G0W0@r²SCAN gives CsAsO2 in Ama2 a smallest direct quasiparticle gap from G0W0 on top of r2SCAN of 6.24 eV and a r2SCAN-based G0W0 direct–fundamental gap difference of 0.21 eV.
r²SCAN+rVV10 predicts that AgI-IV has a static ε_r of 8.3. As measured, AgI (sphalerite, F-43m) has a static permittivity of 10.